Computed values

With HISS, we obtain for a neutral Te-on-Se antisite in a sheet of Te2As2Se (60-atom cell) an EA of 3.96 eV.

Calculations on lanthanum iron oxide (LaFeO₃) (space group No. 74) with DFT-PBEsol yield a D(E) averaged from about 0.4 eV below to about 0.4 eV above EF of 0.559 states/eV per atom, a spin polarization near EF of -62.85 % and a maximum atom-resolved spin moment of 2.431 Bohr magnetons. In experiments on LaFeO3 (Pnma), the ordered moment is 4.6 μB (for Fe).

Calculations on a 2D sheet of PtTaS₂Se₂ with DFT-r2SCAN yield a D(E) averaged from about 0.4 eV below to about 0.4 eV above EF of 0.487 states/eV per atom.

With DFT-PBEsol, we obtain for the (10-10) face of MnBaP₂Se₈ (space group No. 147) (10.5 Å slab) an EA of 5.15 eV.